Calculated properties

Within LAK + a wind-force scattering model, a single Al self-diffusion hop by the vacancy mechanism in monoclinic Al₈Mo₃ (C2/m) (migration between symmetry-equivalent Al sites at Wyckoff position 4i (closest atom: Al, 2.68 Å), jump length 2.71 Å, vector (0.26, 0, -0.08) in lattice coordinates, β = 101° setting) (remark: the same calculation in r2SCAN missed its lab check; the scattering model may not suit this case; may be far off, as the crystal has few carriers; its sign is often wrong in transition metals) is found to have an electron-wind coefficient K = Z*_wind ρ for current along the jump (negative for a push along the electron flow) of 4127 uOhm cm.

the gas-phase oxidative addition Ir(MeCp) + HI → IrH(MeCp)I was studied in PBE0-D3(BJ)//ωB97X-D3(BJ) (remark: the same calculation in ωB97M-V missed its lab check on activation energies; strong spin-orbit coupling is left out), where its ΔH‡(298 K) relative to separated reactants on the triplet surface equals -108.5 kJ/mol.